DFT results

At the r2SCAN meta-GGA level, ZnIn2SnP4 (#82) shows a mass per unit volume of 4.63 g/cm³, a formation energy with respect to competing phases of 3 meV atom⁻¹ and a cohesive energy (E_coh) of 3.21 eV per atom.
At the r2SCAN meta-GGA level, ScMn2 (Cmcm) shows a bulk modulus of 66 GPa.
At the ensemble Monte Carlo (on r²SCAN's valleys corrected by HSE06, with an input set by hand) level, Zn2SiS4 (#121) (bands: hse06, direction: fastest, kelvin: 300, field: 100, length: 50, mass: 0.375) (remark: with an input chosen by hand) shows an average electron velocity over the first 50 nm at 100 kV/cm of 0.76 10⁷ cm/s and an electron mobility parallel to the electric field (Monte Carlo) of 110 cm2/V·s.
According to r²SCAN, harmonic, ordered CuAlTe0.5Se1.5 (#5) has an upper limit of the r2SCAN phonon spectrum of 374 cm^-1, a DFT (r2SCAN) frequency of the lowest-lying period-doubling lattice mode (imaginary taken as negative) of 51 cm^-1, a high-to-low edge ratio of the lowest-lying vibrational band gap at the r2SCAN level (1 if no gap opens) of 1.58, a square root of the one-axis MSD of copper atoms at 0 K calculated with the r²SCAN functional of 0.0538 Å, a r2SCAN Cu-projected mean phonon frequency ⟨ω⟩ of 116 cm^-1 and a Cu-sublattice mean force constant at the r2SCAN level of 60 N/m.
According to r²SCAN+rVV10, Ga2GeSe (#122) has an a-axis lattice thermal conductivity at 300 K (r2SCAN, phonon BTE) of 10.82 W m-1 K-1, a lattice thermal cond. κ_latt ∥ b (T = 300 K, r2SCAN, Boltzmann eq.) of 10.82 W m-1 K-1, a c-axis lattice thermal conductivity at 300 K from the Boltzmann transport equation with r2SCAN of 10.25 W m-1 K-1, a κ-weighted median phonon MFP (r2SCAN, BTE, 300 K) of 92.8 nm, a mean κ_lat at 300 K with no phonon–isotope scattering (r2SCAN phonon BTE) of 10.91 W m-1 K-1 and a four-phonon scattering rate of heat-carrying phonons normalized to their total rate at 300 K (Boltzmann equation, r2SCAN functional) of 10.0 %.
According to r2SCAN meta-GGA, Pb2Sb2Te5 (#164) (remark: the doped crystal may be unstable) has an electron-phonon coupling strength calculated with r2SCAN for 0.05 added electrons per atom of 0.53, a logarithmic average phonon frequency ω_log at a doping of 0.05 electrons per atom in r2SCAN of 7.6 meV, a r2SCAN superconducting transition temperature from anisotropic theory with 0.05 added electrons per atom of 1.2 K and a r2SCAN superconducting transition temperature at a doping of 0.05 electrons per atom of 1.1 K.
According to linear response in r²SCAN, Sc2InS (#166) has an EPC constant λ of 0.32.
At the r²SCAN+rVV10 level, YHfNi (Cmcm) shows a modulus of rigidity of 33 GPa and a Young's modulus of 87 GPa.
According to r2SCAN meta-GGA, Li4Zn3In (P-4m2) has a net magnetic moment μ of 0.00 Bohr magnetons per atom.
At the r2SCAN meta-GGA level, Sc2GaGe (Amm2) shows a mass per unit volume of 4.96 g/cm³, a formation energy with respect to competing phases of 1 meV atom⁻¹, a cohesive energy (E_coh) of 4.52 eV per atom and a Fermi-level density of states of 0.61 per eV per atom.
According to r2SCAN meta-GGA, TiNbC2 (#166) has a modulus of rigidity of 210 GPa and a Young's modulus of 507 GPa.
According to r²SCAN+rVV10, Cd2Ge2AsP3 (C2) has a formation energy of -0.15 eV per atom.
According to r2SCAN meta-GGA, the (102) surface of Sc3TaRu4 (I4/mmm) has a WF of 3.52 eV.
According to r2SCAN meta-GGA, D019 Mn3Ge has a maximum local magnetic moment of 3.67 μ_B, a saturation magnetization of 0.56 T, an absolute spin polarisation at the Fermi level of 27 % and an energy advantage of parallel spin alignment over the best alternative arrangement of -88 meV per magnetic atom. Measurements on Mn3Ge (P63/mmc) find an ordered moment of 2 μB (hexagonal, for Mn, neutron diffraction). Measurements on Mn3Ge (D0_22, I4/mmm) find a saturation magnetisation of 0.09 T (298 K).
According to r2SCAN meta-GGA, RbGeIO6 (#149) has an a-axis lattice thermal conductivity at 300 K (r2SCAN, phonon BTE) of 8.60 W m-1 K-1, a lattice thermal cond. κ_latt ∥ b (T = 300 K, r2SCAN, Boltzmann eq.) of 8.60 W m-1 K-1, a c-axis lattice thermal conductivity at 300 K from the Boltzmann transport equation with r2SCAN of 1.41 W m-1 K-1, a κ-weighted median phonon MFP (r2SCAN, BTE, 300 K) of 18.3 nm, a mean κ_lat at 300 K with no phonon–isotope scattering (r2SCAN phonon BTE) of 6.29 W m-1 K-1 and a four-phonon scattering rate of heat-carrying phonons normalized to their total rate at 300 K (Boltzmann equation, r2SCAN functional) of 10.7 %.
According to r2SCAN meta-GGA, fcc aluminum has a ratio of the second-largest to the largest principal plasma energy of 1, a flat-surface solar absorptance of 11 %, a daylight transmittance at a film thickness of 200 nm of 0.00 %, a negative of the ratio of the real to the imaginary part of the permittivity at 555 nm of 2.17, an optical reflectance for 555 nm light of 89 % and a polarised reflectance contrast ΔR at 555 nm of 0 points.